First-principles data

crystal & symmetry & system & theory & remark & mean electron mass [electron masses] & observed \\
\hline
CaMgAsI & Pmm2 & - & PBE+SOC & - & 0.21 & - \\
SiO2 & P6422 & +4.5% uniaxial strain along [1-100] & LDA & - & 0.53 & SiO2 (amorphous): electron mass = 0.5 m_e (film, tunnelling effective mass, thermally grown thin oxide, Fowler-Nordheim tunnelling) \\
ordered W$_{0.5}$Mo$_{0.5}$SeTe & P3m1, No. 156 & +2.25% biaxial strain parallel to (0001), zero out-of-plane strain & PBE+D3(BJ) & doubtful & 0.54 & - \\
Ca$_3$MnO$_4$ & P4/mmm, No. 123 & - & PBEsol & not the ground state & 0.86 & - \\
ZrTi3O8 & C222 & +2.4% biaxial strain in the (010) plane, other dimensions held & GFN1-xTB (tight binding) & doubtful & 1.44 & - \\
magnesium orthogermanate (Mg$_2$GeO$_4$) & P$\bar{3}$m1, No. 164 & uniaxially strained by -0.8% along [11$\bar{2}$0] & r2SCAN & - & 0.40 & - \\
ordered Hf$_{0.5}$Zr$_{0.5}$GeO$_4$ & Pmmm, No. 47 & ε$_{biax}$ = -1% in the (001) plane & PBE & - & 0.27 & - \\
ordered InSe$_{0.5}$S$_{0.5}$ & Pm, No. 6 & ε$_{biax}$ = -1.2% in the (001) plane & LDA & - & 0.09 & - \\
YScGaN$_3$ & P3m1, No. 156 & - & r2SCAN & - & 0.42 & - \\
GeSSe & P3m1, No. 156 & - & r2SCAN & doubtful: the gap is so narrow that the bands may be inverted & 0.28 & - \\
TiO2(B) & C2/m & -3% biaxial strain in the (001) plane & GFN1-xTB (tight binding) & doubtful & 2.12 & unstrained TiO2 (anatase, I41/amd): electron mass = 1 m_e (approximate) \\
CdHgPCl & Pmm2, No. 25 & ε$_{biax}$ = +1.2% in the (010) plane & r²SCAN+rVV10 & - & 0.20 & - \\
Ga3AlB2N6 & Cm & - & r2SCAN & - & 0.37 & - \\
scandium tantalate (ScTaO$_4$) & Pc, No. 7 & - & TPSS & - & 1.24 & - \\
ordered AlAs$_{0.75}$P$_{0.25}$ & P$\bar{4}$3m, No. 215 & - & PBE & - & 0.31 & - \\
ordered Ba$_{0.5}$Sr$_{0.5}$HfO$_3$ & Imm2, No. 44 & cell parameters taken from BaSrTi$_2$O$_6$ & mBJ & - & 0.66 & - \\
Rb$_3$As$_5$O$_9$ & P31m, No. 157 & cell parameters taken from Cs$_3$As$_5$O$_9$ & PBEsol & - & 0.65 & - \\
ordered In$_{0.25}$Ga$_{0.75}$S & P3m1, No. 156 & ε$_{biax}$ = +1% in the (0001) plane & r²SCAN+D3(BJ) & - & 0.21 & - \\
ZnGeO$_2$ & P4/nmm, No. 129 & cell parameters taken from SnGeO$_2$ & LDA & - & 0.49 & - \\
B$_4$P$_2$AsSb & Pmm2, No. 25 & - & GLLB-SC & - & 0.31 & - \\
SnSi$_{11}$ & Cm, No. 8 & - & PBE & doubtful: the gap is so narrow that the bands may be inverted & 0.27 & - \\
BaCaTiSnO$_6$ & I$\bar{4}$, No. 82 & - & PBEsol & - & 0.75 & - \\
ordered Sc$_{0.8}$In$_{0.2}$N & C2/m, No. 12 & - & PBE & - & 0.42 & - \\
ordered In$_{0.5}$Al$_{0.5}$N & P$\bar{6}$m2, No. 187 & - & r2SCAN & - & 0.16 & - \\
thallium niobate (TlNbO$_3$) & Pbcm, No. 57 & - & PBEsol & doubtful & 1.25 & - \\
TiPt$_2$S$_2$Se$_4$ & - & two-dimensional crystal & SCAN & doubtful & 0.94 & - \\
Rb$_2$TeCl$_3$I$_3$ & R3m, No. 160 & - & r2SCAN & - & 0.46 & - \\
ordered MgSn$_{0.5}$Si$_{0.5}$N$_2$ & I$\bar{4}$, No. 82 & uniaxially strained by +0.8% along [001] & PBE & - & 0.25 & - \\
ScAlGa$_2$O$_6$ & Cm, No. 8 & - & PBE & - & 0.35 & - \\
ordered Cd$_{0.5}$Zn$_{0.5}$S & P3m1, No. 156 & - & LDA & - & 0.13 & - \\
ordered ZnS$_{0.5}$Se$_{0.5}$ & P3m1, No. 156 & ε$_{biax}$ = -1.2% in the (0001) plane & PBEsol & - & 0.13 & - \\
ordered Hg$_{0.5}$Zn$_{0.5}$S & Cm, No. 8 & - & LDA & - & 0.08 & - \\